{"compound": "cubic CH4 (methane)", "space_group": "#217", "system": "P = 1 GPa", "method": "HSE06+D3", "remark": "doubtful: the pseudopotential, basis or grid may have caused an error", "crystallographic density D_x [g/cm3]": 0.666}
{"compound": "TiCoNiAl", "space_group": "P4222", "method": "PBEsol", "crystallographic density D_x [g/cm3]": 6.528, "mean nearest-neighbour distance [Å]": 2.477, "a [Å]": 5.765, "c-axis length [Å]": 5.892}